Computed values

[N12] PdCu5Ag3 in Imm2: D(E) averaged from about 0.4 eV below to about 0.4 eV above EF = 0.270 states/eV per atom, ΔE_mix vs. I4/mmm PdCu8 and I4/mmm PdAg8 = 66.05 meV/atom
[optPBE-vdW] Mg4Ir2GeSi in P-6m2, gallium substituting for germanium, substituted fraction x = 1/4: D(E) averaged from about 0.4 eV below to about 0.4 eV above EF = 0.345 states/eV per atom
[r²SCAN] Mg5Zn3 in P63/mcm, Al substituting for Zn, 1 in 12: D(E) averaged from about 0.4 eV below to about 0.4 eV above EF = 0.339 states/eV per atom
[HISS] Ba2Pd4ZnAs3 in P-4m2, gold substituting for palladium (site 2 of 3), substituted fraction x = 1/16: D(E) averaged from about 0.4 eV below to about 0.4 eV above EF = 0.338 states/eV per atom
[r2SCAN+D3(BJ)+SOC] Zr3GaO in Cmcm, neutral Ga-on-Zr antisite (15-fold site), 30-atom cell: D(E) averaged from about 0.4 eV below to about 0.4 eV above EF = 0.530 states/eV per atom
[SOGGA11] PtSTe in C2/m, neutral S-on-Pt antisite, 36-atom cell: D(E) averaged from about 0.4 eV below to about 0.4 eV above EF = 0.316 states/eV per atom
[mBEEF] ZrPdSb in Pnma: D(E) averaged from about 0.4 eV below to about 0.4 eV above EF = 0.466 states/eV per atom
[HSE] orthorhombic LaTiO3: D(E) averaged from about 0.4 eV below to about 0.4 eV above EF = 0.305 states/eV per atom
[HISS] MgNiIn5 in P4/mmm, neutral missing indium atom (11-fold site), 28-site supercell: D(E) averaged from about 0.4 eV below to about 0.4 eV above EF = 0.348 states/eV per atom
[r²SCAN] Y2GaTe in C2/c: D(E) averaged from about 0.4 eV below to about 0.4 eV above EF = 0.544 states/eV per atom
[r²SCAN] BaZnIn6 in P4/mmm, neutral In vacancy (next to 5 In), 32-atom cell: D(E) averaged from about 0.4 eV below to about 0.4 eV above EF = 0.302 states/eV per atom
[r2SCAN+SOC] AgSn2TeSe3 in R-3m, neutral Te-on-Sn antisite (next to 6 Se), 28-atom cell: D(E) averaged from about 0.4 eV below to about 0.4 eV above EF = 0.396 states/eV per atom
[r²SCAN] D03 Fe3Ga in Fm-3m: D(E) averaged from about 0.4 eV below to about 0.4 eV above EF = 0.746 states/eV per atom, spin polarisation in the vicinity of the Fermi level = -55.77 %, maximum local spin moment = 2.723 μB; vs experiment: ordered moment = 2.18 μB (for Fe, 298 K, site D)
[SG4] Ti3Sn in Pm-3m, As substituting for Ti, 1 in 24: D(E) averaged from about 0.4 eV below to about 0.4 eV above EF = 1.374 states/eV per atom
[r²SCAN] Hf2WTiC4 in R3m: D(E) averaged from about 0.4 eV below to about 0.4 eV above EF = 0.231 states/eV per atom
[r2SCAN+rVV10] Mg3Pt12Bi in P4/mmm, silver substituting for platinum (site 3 of 5), substituted fraction x = 1/24: D(E) averaged from about 0.4 eV below to about 0.4 eV above EF = 0.600 states/eV per atom
[MS1] Hf6PtBi in Pm-3, neutral missing bismuth atom, 32-site supercell: D(E) averaged from about 0.4 eV below to about 0.4 eV above EF = 0.933 states/eV per atom
[GGA-PBEsol] VCu in Pmma: D(E) averaged from about 0.4 eV below to about 0.4 eV above EF = 0.855 states/eV per atom
[BEEF-vdW] Nb2CrFe3 in P63/mmc: D(E) averaged from about 0.4 eV below to about 0.4 eV above EF = 1.346 states/eV per atom, spin polarisation in the vicinity of the Fermi level = -12.31 %, maximum local spin moment = 0.855 μB
[GGA-PBEsol] Ta2Nb4C3 in Cm: D(E) averaged from about 0.4 eV below to about 0.4 eV above EF = 0.461 states/eV per atom
[GGA-PBEsol] Ta4GaTe3SeS4 in R3m: D(E) averaged from about 0.4 eV below to about 0.4 eV above EF = 0.473 states/eV per atom, maximum zone-centre vibrational frequency of the computational cell = 393.1 cm-1
[HSE] TiAu4 in C2/m, Cd substituting for Au, 1 in 24 (remark: doubtful: the average over energy may be far from the value at the Fermi level itself, and can even change the other way): D(E) averaged from about 0.4 eV below to about 0.4 eV above EF = 0.503 states/eV per atom
[r2SCAN+SOC] Ta2W3Mo3 in Pmm2, titanium substituting for molybdenum (next to 4 Mo, 2 Ta and 2 W), substituted fraction x = 1/12: D(E) averaged from about 0.4 eV below to about 0.4 eV above EF = 0.496 states/eV per atom
[vdW-DF2] V7Al in R-3m, zinc substituting for aluminum, substituted fraction x = 1/4: D(E) averaged from about 0.4 eV below to about 0.4 eV above EF = 1.327 states/eV per atom
[HSE] ScHf2Zr4Ti in P4/mmm, lead substituting for titanium, substituted fraction x = 1/4: D(E) averaged from about 0.4 eV below to about 0.4 eV above EF = 1.038 states/eV per atom
[GGA-PBEsol] Fe2Co7Si3 in Immm: D(E) averaged from about 0.4 eV below to about 0.4 eV above EF = 1.052 states/eV per atom, spin polarisation in the vicinity of the Fermi level = -61.99 %, polycrystalline shear modulus in the Voigt-Reuss-Hill approximation = 58.78 GPa, E_Hill = 162.4 GPa, maximum local spin moment = 2.743 μB, ΔE_mix vs. Fm-3m Fe3Si and Fm-3m Co3Si = -53.11 meV/atom
[r2SCAN+rVV10] CaZnAl in C2/m, gold substituting for zinc, substituted fraction x = 1/12: D(E) averaged from about 0.4 eV below to about 0.4 eV above EF = 0.424 states/eV per atom
[TASK] HfTi5AlC3 in R3m, zirconium substituting for hafnium, substituted fraction x = 1/4: D(E) averaged from about 0.4 eV below to about 0.4 eV above EF = 0.417 states/eV per atom
[optB88-vdW] beta-W, substitutional lanthanum atom (14-fold site), substituted fraction x = 1/32: D(E) averaged from about 0.4 eV below to about 0.4 eV above EF = 0.554 states/eV per atom
[GGA-PBEsol] Cu3AsS4 in P-43m, platinum substituting for copper, substituted fraction x = 1/12: D(E) averaged from about 0.4 eV below to about 0.4 eV above EF = 0.407 states/eV per atom
[r²SCAN] Pd7SnP2Te2 in I4/mmm, chlorine substituting for tellurium, substituted fraction x = 1/4 (remark: doubtful: the average over energy may be far from the value at the Fermi level itself, and can even change the other way): D(E) averaged from about 0.4 eV below to about 0.4 eV above EF = 0.383 states/eV per atom
[optB88-vdW] Zr2TiSi2 in P4/mbm: D(E) averaged from about 0.4 eV below to about 0.4 eV above EF = 0.854 states/eV per atom